Computed values

transition-state theory on PBEsol with r2SCAN+rVV10's prefactor gives a Zr adatom on Os(0001) (remark: the same calculation in r2SCAN+rVV10 missed its lab check on barriers) a hopping rate per path in the easiest direction at 25 °C of 240000 s⁻¹, a hopping rate per path in the easiest direction at 100 °C of 6.2e+06 s⁻¹, a hopping rate per path in the easiest direction at 250 °C of 2.5e+08 s⁻¹ and a hopping rate per path in the easiest direction at 400 °C of 2e+09 s⁻¹.